crystal & case & method & remark & quadrupole coupling C_Q of ¹⁷O [MHz] & field-gradient asymmetry η \\
\hline
a-InGaZnO4 (low density, 5.53 g/cc) & O atom (bonded to 1 Ga and 3 Zn; 2.89 Å from the defect) at an O vacancy holding one H (charge -1; as H on metal; the missing O was bonded to 1 In, 1 Ga and 1 Zn; nearest metals Zn at 1.8 Å, In at 2.4 Å, Ga at 2.8 Å, In at 2.9 Å and Zn at 3.0 Å) & r²SCAN & such values missed their lab check; a learned potential made the glass; metals trap two of the electrons, and in HSE06 such forms are almost never as stable as charge +1; includes a lasting rearrangement of the glass; the sign means little, as η is near 1 & -1.93 & 0.97 \\